Computed values

the gas-phase reaction Ti(NiPr2)(OMe)3 → TiH(OMe)3 + iPrN=CMe2 / ωB97M(2)//PBE0-D3(BJ) (remark: not checked against measurements) / ΔH_rxn at 298 K: 166.0 kJ/mol
interstitial Cl in amorphous InGaZnO4 of low density (5.53 g/cm³), at a site where it rests at charge -1 as a chloride ion, with Cl bonded to Ga at 2.37 Å, Zn at 2.43 Å, Fermi level at the conduction band minimum, against ½Cl2 / HISS (remark: a learned potential made the glass; not checked against measurements; one site in one model) / formation energy in charge state -1: -1.32 eV
MoP (P-6m2), free-standing 1.12 nm thick (10-10) film, 8 atomic layers, unlike faces with the top one P-terminated, with 9.7 F atoms/nm² adsorbed in an ordered layer on the top face / RPBE on rescaled r2SCAN geometries (remark: not checked against measurements) / adsorption energy per F atom relative to ½ F₂ (negative = bound, no ZPE): -2.97 eV
freestanding (100)-oriented Hf₀.₅Zr₀.₅O₂ thin film 2 cation layers thick, cut from the ferroelectric orthorhombic Pca2_1 phase, polar axis c, Hf and Zr in alternate planes, bare, faces named by its polarization as cut / r2SCAN+rVV10 (remark: not checked against measurements; the film left that phase as it relaxed, and what it became depends on the search; the k-mesh can miss a band edge) / ionisation potential at the positive polar surface: 7.58 eV / ionization potential of the negatively polarized surface: 7.58 eV / χ (P⁺ surface): 3.24 eV / depth of the conduction band minimum below the vacuum level of the negative polar face: 3.25 eV / calculated energy band gap (counting any surface states): 4.33 eV